Computed values

formula & space group & functional & result \\
\hline
praseodymium(III) bromide (PrBr3) & P63/m, #176 & r²SCAN+rVV10 & mean phonon frequency ⟨ω⟩ for Pr atoms 107 cm^-1; mean phonon frequency ⟨ω⟩ for Br atoms 115 cm^-1 \\
KHoP4O12 & C2/c, #15 & r²SCAN & mean phonon frequency ⟨ω⟩ for K atoms 103 cm^-1; mean phonon frequency ⟨ω⟩ for Ho atoms 133 cm^-1; mean phonon frequency ⟨ω⟩ for P atoms 643 cm^-1; mean phonon frequency ⟨ω⟩ for O atoms 531 cm^-1 \\
GaNbO4 & C2/m & r²SCAN & mean phonon frequency ⟨ω⟩ for Ga atoms 232 cm^-1; mean phonon frequency ⟨ω⟩ for Nb atoms 277 cm^-1; mean phonon frequency ⟨ω⟩ for O atoms 453 cm^-1 \\
NiGa2TeO6 & C2/c, #15 & r²SCAN+U & mean phonon frequency ⟨ω⟩ for Ni atoms 214 cm^-1; mean phonon frequency ⟨ω⟩ for Ga atoms 247 cm^-1; mean phonon frequency ⟨ω⟩ for Te atoms 180 cm^-1; mean phonon frequency ⟨ω⟩ for O atoms 451 cm^-1 \\
LiYF4 & I41/a & r²SCAN & mean phonon frequency ⟨ω⟩ for Li atoms 403 cm^-1; mean phonon frequency ⟨ω⟩ for Y atoms 201 cm^-1; mean phonon frequency ⟨ω⟩ for F atoms 287 cm^-1 \\
Sc5Ti3N8 & R-3m, #166 & r²SCAN & mean phonon frequency ⟨ω⟩ for Sc atoms 298 cm^-1; mean phonon frequency ⟨ω⟩ for Ti atoms 251 cm^-1; mean phonon frequency ⟨ω⟩ for N atoms 505 cm^-1 \\
Sr2SnIrO6 & P21/c, #14 & r²SCAN & mean phonon frequency ⟨ω⟩ for Sr atoms 138 cm^-1; mean phonon frequency ⟨ω⟩ for Sn atoms 214 cm^-1; mean phonon frequency ⟨ω⟩ for Ir atoms 190 cm^-1; mean phonon frequency ⟨ω⟩ for O atoms 397 cm^-1 \\
Na(CH4ON2)Cl·H2O & C2 & r²SCAN+rVV10 & mean phonon frequency ⟨ω⟩ for Na atoms 184 cm^-1; mean phonon frequency ⟨ω⟩ for C atoms 1002 cm^-1; mean phonon frequency ⟨ω⟩ for O atoms 431 cm^-1; mean phonon frequency ⟨ω⟩ for N atoms 627 cm^-1; mean phonon frequency ⟨ω⟩ for H atoms 1686 cm^-1; mean phonon frequency ⟨ω⟩ for Cl atoms 130 cm^-1 \\
barium pyroborate (Ba2B2O5) & P21/c, #14 & r²SCAN & mean phonon frequency ⟨ω⟩ for Ba atoms 101 cm^-1; mean phonon frequency ⟨ω⟩ for B atoms 882 cm^-1; mean phonon frequency ⟨ω⟩ for O atoms 452 cm^-1 \\
yttrium sulfide fluoride (YSF) & R-3m, #166 & r²SCAN & mean phonon frequency ⟨ω⟩ for Y atoms 158 cm^-1; mean phonon frequency ⟨ω⟩ for S atoms 234 cm^-1; mean phonon frequency ⟨ω⟩ for F atoms 283 cm^-1 \\
K2Sn2Se5 & C2/c & r²SCAN+rVV10 & mean phonon frequency ⟨ω⟩ for K atoms 101 cm^-1; mean phonon frequency ⟨ω⟩ for Sn atoms 136 cm^-1; mean phonon frequency ⟨ω⟩ for Se atoms 128 cm^-1 \\
K2SrZn2O4 & C2/m & r²SCAN & mean phonon frequency ⟨ω⟩ for K atoms 130 cm^-1; mean phonon frequency ⟨ω⟩ for Sr atoms 152 cm^-1; mean phonon frequency ⟨ω⟩ for Zn atoms 173 cm^-1; mean phonon frequency ⟨ω⟩ for O atoms 354 cm^-1 \\